Calculations on M'-type lutetium tantalate with GGA-PBEsol yield a formation energy of -3.32 eV per atom.
Calculations on BeHgZnS3 in Imm2 with r²SCAN yield a formation energy of -0.76 eV per atom.
Calculations on In3Ga2Al2As7 in R3m with GGA-PBEsol yield a formation energy of -0.27 eV per atom.
Calculations on SrEuCu2As2 in P-3m1 with r²SCAN yield a formation energy of -0.97 eV per atom.
Calculations on Sc5In3N8 in Pmmm with HSE yield a formation energy of -1.17 eV per atom.
With WC, we obtain for TaPtAl in I4mm a formation energy of -0.67 eV per atom.
Calculations on K2SnHfTe3Se in Pm with DFT-LDA (remark: doubtful: it includes the strain energy of another functional's geometry) yield a formation energy of -0.86 eV per atom.
With PET-MAD-S 1.6+D3(BJ) (machine-learned potential), we obtain for NaAg2AlF6 in R-3 a formation energy of -2.68 eV per atom.